DFT results

Calculations on the etch step (*Si)2CF2 + HF(g) → (*Si)CHF2 + *SiF (HF breaking the C-Si back bond; once the site has reacted with 1 F2; C in place of the reacting Si atom) on dimerized Si(100)-(2×1) with one terminal Si-F bond per dimer atom (1.18 nm² supercell) with transition-state theory on rev-vdW-DF2//r2SCAN+rVV10 (remark: r2SCAN+rVV10 missed its lab check on barriers) yield a log₁₀ of the barrier-crossing rate (s⁻¹ per free site) from the gas phase at 25 °C and 1 Torr of -24.7, a log₁₀ of the barrier-crossing rate (s⁻¹ per free site) from the gas phase at 250 °C and 1 Torr of -12.8, a log₁₀ of the barrier-crossing rate (s⁻¹ per free site) from the gas phase at 600 °C and 1 Torr of -6.3, a log10(k/s⁻¹) for barrier crossing from the adsorbed state at 25 °C of -18.9 and a log10(k/s⁻¹) for barrier crossing from the adsorbed state at 250 °C of -5.5.